Formula	Case	Theory	Remark	Result
amorphous oxide with a metal composition of In:Ga:Zn = 2:3:1	O atom (bonded to 1 In, 1 Ga and 2 Zn at 1.96 to 2.21 Å), defect-free, quenched sample 2	LAK on r2SCAN geometries	such values missed their lab check; a learned potential made the glass	quadrupole coupling C_Q of ¹⁷O -2.11 MHz
amorphous InGaZnO4 of low density (4.75 g/cm³)	O atom (bonded to 2 Ga and 1 Zn at 1.84 to 2.07 Å), defect-free, quenched sample 8	r2SCAN	such values missed their lab check; a learned potential made the glass	quadrupole coupling C_Q of ¹⁷O 4.89 MHz; field-gradient asymmetry η 0.63
amorphous oxide with a metal composition of In:Ga:Zn = 2:1:2	O atom (bonded to 2 In and 2 Zn; 3.17 Å from the defect) at an O vacancy holding one H (charge +1; as H on metal; the missing O was bonded to 1 In, 1 Ga and 1 Zn; nearest metals Ga at 1.6 Å, Zn at 2.0 Å, In at 2.4 Å, Zn at 3.5 Å and Zn at 3.7 Å)	r2SCAN	such values missed their lab check; a learned potential made the glass; the sign means little, as η is near 1	quadrupole coupling C_Q of ¹⁷O -1.80 MHz; field-gradient asymmetry η 0.93
amorphous oxide with a metal composition of In:Ga:Zn = 4:2:3	O atom (bonded to 2 In and 2 Zn at 1.92 to 2.13 Å), defect-free, quenched sample 2	HSE06 on r2SCAN geometries	such values missed their lab check; a learned potential made the glass	quadrupole coupling C_Q of ¹⁷O -0.91 MHz
a-GaZnO (Ga:Zn = 1:5)	O atom (bonded to 1 Ga and 3 Zn; 3.86 Å from the defect) at an O vacancy holding two H (charge +2; as one H on metal and a hydroxyl; the missing O was bonded to 4 Zn; nearest metals Zn at 2.1 Å, Zn at 2.2 Å, Zn at 2.3 Å, Zn at 2.8 Å and Zn at 3.7 Å)	LAK on r2SCAN geometries	such values missed their lab check; a learned potential made the glass; the sign means little, as η is near 1	quadrupole coupling C_Q of ¹⁷O -2.30 MHz
amorphous oxide with a metal composition of In:Ga:Zn = 3:2:1	O atom (bonded to 3 In and 1 Ga; 3.84 Å from the defect) at interstitial H (charge +1; as a hydroxyl; nearest metals Ga at 2.4 Å, In at 2.6 Å, In at 2.9 Å, In at 2.9 Å and In at 3.1 Å)	r2SCAN	such values missed their lab check; a learned potential made the glass; includes a lasting rearrangement of the glass	quadrupole coupling C_Q of ¹⁷O 3.38 MHz; field-gradient asymmetry η 0.23
non-crystalline In₂O₃	O atom (bonded to 4 In at 2.13 to 2.30 Å), defect-free, quenched sample 2	HSE06 on r2SCAN geometries	such values missed their lab check; a learned potential made the glass	quadrupole coupling C_Q of ¹⁷O 2.37 MHz
amorphous oxide with a metal composition of In:Ga:Zn = 1:1:4	O atom (bonded to 4 Zn; 2.82 Å from the defect) at interstitial H (charge -1; as H on metal; nearest metals Zn at 1.6 Å, Zn at 1.9 Å, Zn at 2.6 Å, Zn at 2.8 Å and Zn at 2.9 Å)	r2SCAN	such values missed their lab check; a learned potential made the glass; usually not the lowest form at this charge; includes a lasting rearrangement of the glass	quadrupole coupling C_Q of ¹⁷O -1.80 MHz; field-gradient asymmetry η 0.88